Computed values

amorphous WO₃ with 4.1 OH/nm² (model of the native oxide on W), reaction O-H* + HfCp2Me2 → O-Hf(C5H5)2Me* + CH4 (HfCp2Me2 = bis(cyclopentadienyl)dimethylhafnium), A = 1.46 nm² per cell by HSE06-D3(BJ)//r²SCAN+rVV10 (remark: r2SCAN+rVV10 missed its lab check on barriers; a lower path may exist; one patch of a glass that a learned potential made) -> ETS − EIS, with the adsorbed state as initial state (IS) -0.09 eV, ΔETS (vs. separated reactants) -0.96 eV
α-phase Al₂O₃(0001) surface after hydroxylation, with an areal density of bridging OH of 15.3 nm⁻², reaction Ru(dmbd)(CO)3 → Ru(dmbd)(CO)2* + CO (neutral ligand's displacement; dmbd = 2,3-dimethylbutadiene), A = 1.37 nm² per surface cell by ωB97M-V//r²SCAN+rVV10 (remark: not checked against measurements) -> ΔE_ads before reaction (negative if bound) -0.67 eV, reaction energy after desorption of the gaseous product, relative to the separated reactants 0.36 eV, energy change from the separated reactants to the separated products, at the energetically preferred site found 0.20 eV, energy change from separated reactants to products still adsorbed on the surface 0.12 eV, desorption energy E_des (gaseous product) 0.24 eV
amorphous oxide of In and Zn in the atomic ratio 1:5, Zn atom (neighbours O at 1.86, 1.93 and 1.96 Å; nearest metal Zn at 2.85 Å; 3.99 Å from the defect) at interstitial H (charge +1; as a hydroxyl; nearest metals Zn at 2.3 Å, Zn at 2.4 Å, Zn at 2.4 Å, Zn at 2.5 Å and Zn at 2.9 Å) by HSE06 ΔSCF on r²SCAN geometries (remark: not checked against measurements; a learned potential made the glass; includes a lasting rearrangement of the glass; without the cell's charged background, about 0.2 eV higher per unit of positive charge) -> ΔEB(Zn 2p) with respect to the pristine-film Zn average 0.58 eV
AlN(0001), with three F for every four top Al atoms, surface Al atom (bonded to F and 3 N; 1.7 Å below the adsorbate-free surface's top heavy atom; one of 4 alike) beside reacted SiCl4 (split into Cl3Si (on F) and Cl (on Al)), coverage 1.00 per nm² by r²SCAN+rVV10 (remark: the slab has an unscreened polarization field; other products may be lower) -> Al-F bond distance 1.66 angstrom, shortest Al–N bond length 1.89 angstrom, maximum Al–N bond length 1.91 angstrom
cobalt monosilicide (CoSi) (space group P2₁3, #198) by RPBE on rescaled r²SCAN geometries (remark: not checked against measurements) -> area-normalised bulk conductance in the ballistic limit ([12̄1] direction, 300 K) 0.0762 ×10¹⁵ S/m²
(101)-oriented α-cristobalite SiO₂ with a single-silanol surface concentration of 4.9 × 10¹⁴ cm⁻², O atom (in C4H12NO3Si; bonded to 2 O) of the adsorbed product of the step O-SiMe2(NMe2)* + O3 → O-SiMe2(NMeCH2-OOOH)* (earlier: SiMe2(NMe2)2 binds at O-H and loses NMe2 as HNMe2), θ = 0.61 nm⁻² by r²SCAN on r²SCAN+rVV10 geometries (remark: the product may have lower forms; less sure, as electrons probably drifted into a level that the hole pulls down) -> net Bader charge of the core-ionized oxygen atom, core-hole charge included 0.02 e, gain in QTAIM electron population of the adsorbate due to the core hole (exaggerates the charge transfer) 0.14
polar orthorhombic (Pca21) HfO2 with Ba on 3.12% of the cation sites and compensating vacancies on 1.56% of the O sites, clamped to the polar phase's (111) plane at +2% biaxial strain, in its own lowest orientation, one quasi-random Hf31BaO63 cell by HSE06 on r²SCAN+rVV10 geometries (remark: not checked against measurements) -> energy difference from the polar Pca2_1 film, E − E_film(Pca2_1) 0.0 meV per formula unit
F-43m SiGe containing 2.2×10²⁰ cm⁻³ of In_Ge defects (0.926% of Ge sites), atomically ordered alloy, neutral dopants on a regular lattice, r2SCAN cell of the dopant-free crystal, SOC off by LAK on r²SCAN geometries (remark: the same calculation in HSE06 missed its lab check) -> computed change in Eg with doping (host-like valence edge to host-like conduction edge) -0.053 eV
EtSH adsorbed on hydroxylated bixbyite In2O3(111), with 3.4 bridging OH per nm², adsorbed without dissociation, 0.56/nm² by r²SCAN+rVV10 (remark: at best metastable, as a reacted form is lower in r2SCAN+rVV10) -> deformation energy of the substrate 0.12 eV, deformation energy of the adsorbate 0.01 eV, interaction energy of adsorbate and substrate frozen in their adsorbed geometries -0.97 eV, nonlocal dispersion contribution to the adsorption energy -0.32 eV
c-silicon, Sc on a lattice site (ScSi), -1 charge state, 1 × 10²⁰ defects per cm³, excluding phonon scattering by free carriers by r²SCAN + T-matrix and Boltzmann transport (remark: this method missed its lab check on dopants that give free carriers; its structure depends on the supercell's size) -> drop in κ_lat at room temperature 61 %, additional thermal resistivity at room temperature 9.3 m K/kW
•Si≡C3 defect near the Al₂O₃/4H-SiC(0001) interface, interface 1 (Al₂O₃ on the silicon face, (0001), of 4H-SiC), 0.9 Å into the 4H-SiC by HSE06 (remark: one site in one model; this method failed its lab check) -> thermodynamic transition level ε(0/-1) relative to the valence band maximum of amorphous Al₂O₃ 4.14 eV, E_CBM(a-Al₂O₃) − ε(0/-1) 1.29 eV
Al₂O₃/GaAs(001) stack (Ga-terminated substrate), mean line of the regular As atoms inside the GaAs in a stack by PBEsol on HSE06 geometries (remark: one small model of the interface) -> 1σ site-to-site variation in initial-state ΔBE(As 3d) 0.04 eV
Si(001)-(2×1) with spectator H adatoms and a single C atom in the closest equivalent top-layer site without a direct bond to the reaction site, reaction Ge2H6(g) → GeH3* + GeH3* (dissociative adsorption) at the two atoms of one dimer (bare Si and bare Si), A = 2.36 nm² per surface cell by transition-state theory on r²SCAN+rVV10 (remark: this method missed its lab check on barriers; a lower path may exist) -> common logarithm of the barrier-crossing frequency per free site, in s⁻¹, from the gas at 1 Torr and 400 °C 1.3, common logarithm of the barrier-crossing frequency per free site, in s⁻¹, from the gas at 1 Torr and 600 °C 1.4, common logarithm of the barrier-crossing frequency per free site, in s⁻¹, from the gas at 1 Torr and 800 °C 1.6, common logarithm of the barrier-crossing frequency per free site, in s⁻¹, from the gas at 1 Torr and 1000 °C 1.7, log10 of the rate coefficient in s⁻¹ for crossing the barrier out of the adsorbed state at 400 °C 9.3, log10 of the rate coefficient in s⁻¹ for crossing the barrier out of the adsorbed state at 600 °C 10.1
gaseous c-Si5H10, name: cyclopentasilane by r²SCAN-D4//ωB97X-D3(BJ) (remark: not checked against measurements) -> E(neutral) − E(anion) at the anion's equilibrium geometry 0.79 eV
ligand-exchange pathway from HfCl₄ + SiH₂Cl₂ to HfHCl₃ + SiHCl₃ in the gas phase by transition-state theory with Eckart tunneling on CCSD(T)//ωB97X-D3(BJ) (remark: not checked against measurements; a lower saddle may exist; its basis overbinds saddles with such heavy atoms, so the barrier is probably too low) -> log10(k∞/cm³ molecule⁻¹ s⁻¹) at 100 °C -31.3, log10(k∞/cm³ molecule⁻¹ s⁻¹) at 200 °C -27.9, log10(k∞/cm³ molecule⁻¹ s⁻¹) at 300 °C -25.6, log10(k∞/cm³ molecule⁻¹ s⁻¹) at 400 °C -24.0
slab model of the monoclinic Hf₀.₅Zr₀.₅O₂ (110) surface (P21/c, free-standing, 8 cation layers), Hf planes alternating with Zr planes, H₂O coverage: 3 per 38 Å² cell on each face by PBEsol on r²SCAN+rVV10 geometries (remark: not checked against measurements; sensitive to the arrangement of H) -> magnitude of the vacuum-level offset between the two faces 0.10 eV
InGaZnO₄ in the amorphous phase, Ga atom (bonded to 4 O; 3.30 Å from the defect) at an O vacancy (charge +2; the missing O was bonded to 3 In and 1 Ga; nearest metals In at 2.1 Å, Ga at 2.3 Å, In at 2.5 Å, In at 3.0 Å and Ga at 3.3 Å) by r2SCAN (remark: such values missed their lab check; a learned potential made the glass; includes a lasting rearrangement of the glass) -> ⁷¹Ga quadrupolar coupling constant C_Q 24.2 MHz, asymmetry ηQ of the quadrupole coupling tensor 0.46
GeO₂ glass, reaction Ge-O + H2O → Ge-OH + H-O of one molecule with one Ge-O bond, a single typical 1.75 Å bond between the attacked Ge (bound to 4 O) and the leaving O (bound to 2 Ge, bond angle 132°) by r²SCAN+rVV10 (remark: this method missed its lab check on reaction energies; a learned potential made the glass; the attacked bond doesn't fully break) -> ΔrG at 25 °C and gas partial pressures of 1 bar each 0.64 eV, ΔrG at 400 °C and gas partial pressures of 1 bar each 1.24 eV, ΔrG at 900 °C and gas partial pressures of 1 bar each 2.01 eV
amorphous oxide of In and Zn in the atomic ratio 2:1, In atom (bonded to 5 O; to 6 O without the defect; 3.35 Å from the defect) at interstitial H (charge -1; as a hydroxyl; nearest metals In at 2.5 Å, In at 2.8 Å, In at 2.8 Å, In at 3.1 Å and In at 3.4 Å) by r2SCAN (remark: not checked against measurements; a learned potential made the glass; metals trap two of the electrons, and in HSE06 such forms are almost never as stable as charge +1; includes a lasting rearrangement of the glass; without the cell's charged background, about 0.2 eV higher per unit of positive charge; with the core hole its sign may differ) -> initial-state In 1s binding energy relative to the average for indium in the defect-free film -0.05 eV, initial-state indium 1s core-electron binding energy minus that of the same atom without the defect 0.34 eV
aqueous half-reaction [RuF3(OH)(H2O)2] + H⁺ + e⁻ ⇌ [RuF3(H2O)3] by ωB97M-V/SMD//B3LYP-D4 with 12 explicit outer waters (remark: the method's mean absolute error on like measurements is 0.19 V) -> E⁰ vs. standard hydrogen electrode 1.26 V
cyclo[CH(SiI₃)CHCHCHCH]/tetragonal MoSi₂(112) (Si-terminated) by detailed balance with unit sticking on rev-vdW-DF2 (remark: this method missed its lab check on binding energies) -> log10 of the thermal desorption rate constant k_des in s⁻¹ at 200 °C -2.3, log10 of the thermal desorption rate constant k_des in s⁻¹ at 300 °C 1.6, log10 of the thermal desorption rate constant k_des in s⁻¹ at 400 °C 4.3
beta-silicon nitride, C-for-Si substitution (CSi), charge 0, Cs symmetry, atom: the defect's C, with 4 N as neighbours by r2SCAN -> Einstein wavenumber ν̃_E in the stiffest direction with the remaining atoms held fixed 782 cm⁻¹, second-highest vibrational wavenumber from the single-atom partial Hessian (all other atoms frozen) 766 cm⁻¹, Einstein-oscillator wavenumber ν̃_E for one atom vibrating along its axis of smallest force constant in an otherwise rigid lattice 734 cm⁻¹
single N-for-Cu substitution in the uppermost atomic plane of Cu(100), N moves off-site on relaxation by rev-vdW-DF2 -> height of N relative to the top atomic plane of the clean surface 0.34 angstrom, off-site displacement of N 1.93 angstrom, nearest-neighbor N–Cu distance 1.86 angstrom, Bader charge on N -0.97 e, maximum atomic displacement d_max in the host 0.18 angstrom
Ru(0001) with 8.9 F per nm² on its terrace, etch step *RuO + *F → RuOF(g) (the Ru is an adatom, and takes F from the terrace), 1.01 nm² cell by r²SCAN+rVV10 (remark: the initial surface has a lower form; the open-shell product is less sure) -> ZPVE correction to the reaction energy to the isolated products -0.03 eV